First-principles data

| Formula | Symmetry | Case | measured | Functional | Remark | Result |
|---|---|---|---|---|---|---|
| La₂TiScO₆ | R-3 | - | - | SevenNet-l3i5 (machine-learned potential) | - | wavenumber of the lowest-lying optical phonon at the Brillouin zone centre (negative if imaginary) -37.71 1/cm |
| orthorhombic tridymite (SiO2) | C2221 | - | SiO2 (amorphous): electronic permittivity = 2.13, refractive index = 1.46 (infrared) | r2SCAN+D3(BJ) | - | wavenumber of the lowest-lying optical phonon at the Brillouin zone centre (negative if imaginary) 55.16 1/cm; ⟨ε∞⟩ 2.193; orientationally averaged refractive index in the long-wavelength limit 1.481 |
| YScO₃ (yttrium scandate) | R-3c | - | - | DFT (PBEsol) | - | wavenumber of the lowest-lying optical phonon at the Brillouin zone centre (negative if imaginary) -177.1 1/cm |
| cassiterite (tin dioxide) | - | ε_biax = +1.2% in the (110) plane | - | rigid-ion Morse (force field) | - | wavenumber of the lowest-lying optical phonon at the Brillouin zone centre (negative if imaginary) 169.0 1/cm |
| Ta7Nb | Im-3m | - | - | PET-MAD-S 1.6 (machine-learned potential) | - | wavenumber of the lowest-lying optical phonon at the Brillouin zone centre (negative if imaginary) 82.34 1/cm |
| Sn₂GeSiO₈ | Cmm2 | - | - | SevenNet-0 (machine-learned potential) | - | wavenumber of the lowest-lying optical phonon at the Brillouin zone centre (negative if imaginary) 137.8 1/cm |
| Mn₂HgSn | Pmmm | - | - | PET-OMat-S (machine-learned potential) | not the ground state | wavenumber of the lowest-lying optical phonon at the Brillouin zone centre (negative if imaginary) 49.48 1/cm |
| 1T-hafnium diselenide | - | -1.5% equibiaxial strain in (0001), other strain components zero | - | CHGNet 0.3.0+D3(BJ) (machine-learned potential) | - | wavenumber of the lowest-lying optical phonon at the Brillouin zone centre (negative if imaginary) 101.5 1/cm |
| Pd3Ag3Sn2 | Pmm2 | - | - | DFT (PBEsol) | - | wavenumber of the lowest-lying optical phonon at the Brillouin zone centre (negative if imaginary) 56.95 1/cm |
| Si₃Ge₂Sn | Imm2 | - | - | GFN1-xTB (tight binding) | - | wavenumber of the lowest-lying optical phonon at the Brillouin zone centre (negative if imaginary) 42.15 1/cm |
| WC-type molybdenum phosphide | - | - | - | DFT (r2SCAN) | - | wavenumber of the lowest-lying optical phonon at the Brillouin zone centre (negative if imaginary) 399.2 1/cm |
| ScGa2AlS6 | R3 | - | - | MACE-MPA-0 (machine-learned potential) | - | wavenumber of the lowest-lying optical phonon at the Brillouin zone centre (negative if imaginary) 63.16 1/cm |
| FeCoF₄ | Cmmm | uniaxial strain ε = -2.4% along [010] | - | vdW-DF-C09 | - | wavenumber of the lowest-lying optical phonon at the Brillouin zone centre (negative if imaginary) -47.84 1/cm |
| ZnSnO3 | R32 | - | - | MACE-MPA-0 (machine-learned potential) | - | wavenumber of the lowest-lying optical phonon at the Brillouin zone centre (negative if imaginary) 85.55 1/cm |
| KAgSnF₆ | F-43m | - | - | DFT (PBE) | - | wavenumber of the lowest-lying optical phonon at the Brillouin zone centre (negative if imaginary) -70.43 1/cm; ⟨ε∞⟩ 2.312; orientationally averaged refractive index in the long-wavelength limit 1.521; birefringence (ne − no) 0.000 |
| TiNbSi₄ | Amm2 | - | - | PET-OMat-S (machine-learned potential) | - | wavenumber of the lowest-lying optical phonon at the Brillouin zone centre (negative if imaginary) 147.9 1/cm |
| hcp Mg | P63/mmc | - | - | DFT (PBE) | - | wavenumber of the lowest-lying optical phonon at the Brillouin zone centre (negative if imaginary) 126.6 1/cm |
| PbGeO₄ | Cmmm | - | - | SevenNet-0+D3(BJ) (machine-learned potential) | - | wavenumber of the lowest-lying optical phonon at the Brillouin zone centre (negative if imaginary) 96.65 1/cm |
| ReO3-type aluminum fluoride | - | +1.5% equibiaxial strain in (111), other strain components zero | unstrained AlF3 (R-3c): refractive index = 1.35 (at 500 nm) | DFT (PBEsol) | - | wavenumber of the lowest-lying optical phonon at the Brillouin zone centre (negative if imaginary) 212.7 1/cm; ⟨ε∞⟩ 1.914; orientationally averaged refractive index in the long-wavelength limit 1.384; birefringence (ne − no) -0.003 |
| Ge₃N₄ (germanium nitride) | I-43d | - | - | MACE-MPA-0 (machine-learned potential) | - | wavenumber of the lowest-lying optical phonon at the Brillouin zone centre (negative if imaginary) 143.4 1/cm |
| WNbMo₂ | Fm-3m | - | - | DFT (PBE) | - | wavenumber of the lowest-lying optical phonon at the Brillouin zone centre (negative if imaginary) 180.4 1/cm |
| InGa₃Te₂Se₂ | P3m1 | ε_biax = -2.4% in the (0001) plane | - | SevenNet-0+D3(BJ) (machine-learned potential) | - | wavenumber of the lowest-lying optical phonon at the Brillouin zone centre (negative if imaginary) 14.77 1/cm |
| NaKGeF₆ | F-43m | - | - | PET-MAD-S 1.6 (machine-learned potential) | - | wavenumber of the lowest-lying optical phonon at the Brillouin zone centre (negative if imaginary) 46.00 1/cm |
| BiSbO₄ (bismuth antimonate) | P2₁/c | - | - | PBE+D4 | - | wavenumber of the lowest-lying optical phonon at the Brillouin zone centre (negative if imaginary) 46.61 1/cm |